[vdW-DF3-opt1] Au6PdMg2 (space group C2/m) (remark: doubtful: it includes the strain energy of another functional's geometry): heat of formation = -0.4 eV atom⁻¹
[r²SCAN+rVV10] MnCuBaSe3 (space group Cmcm) (remark: doubtful: it includes the strain energy of another functional's geometry): heat of formation = -1.2 eV atom⁻¹